DFT results

HfTiO4 in Pc, -1% uniaxial strain along [100]
functional: MACE-MPA-0+D3(BJ) (machine-learned potential)
ΔE vs. the undeformed cell: 0.935 meV per atom
applied uniaxial stress (σ > 0 for tension): -2.739 GPa

ordered W0.5Mo0.5SSe, ultrathin sheet, +2.25% biaxial strain in its plane
functional: revTPSS
IP: 5.53 eV

Ca3PCl3 in Pm-3m, +2.4% shear strain between [110] and [001]
functional: DFT (PBEsol)
lowest zone-centre optic mode frequency (negative when imaginary): 65.62 cm-1
average electronic part of the relative permittivity: 4.636
zero-frequency electronic refractive index (directional average): 2.153

MnO6Sr2Ti in P4/mmm
functional: WC
remark: not the ground state; doubtful
N(E) within ~0.2 eV of E_F: 0.097 states/eV per atom
spin polarization around the Fermi energy: 89.75 %

ordered AlP0.5As0.5 in Cm
functional: DFT (PBE)
remark: without LO-TO splitting
highest optical phonon frequency at Γ: 416 cm-1

GeBi2SeTe3, sheet
functional: SCAN
remark: doubtful
E_vac − E_CBM: 5.32 eV

O6Pb2SnZr in R3m
functional: MACE-MPA-0 (machine-learned potential)
E_form: -2.07 eV atom⁻¹

MoO5Zr in Pm
functional: DFT (PBE)
computed E_g^dir: 1.273 eV

O7Os2Sb2 in Fd-3m
functional: r2SCAN meta-GGA
cell volume per atom: 12.0 Å³/atom

ordered Al0.5Ga1.5O3 in R3, -2% biaxial strain in the (0001) plane
functional: GFN1-xTB (tight binding)
cell volume per atom: 10.1 Å³/atom

Ga9GdHo2Ni2 in Immm
functional: PBE+U
cell volume per atom: 17.8 Å³/atom

ordered Ta0.5Nb0.5Mo0.5W0.5N2 in Pmm2, +4.5% shear strain between [100] and [010]
functional: revPBE
N(E) within ~0.2 eV of E_F: 0.398 states/eV per atom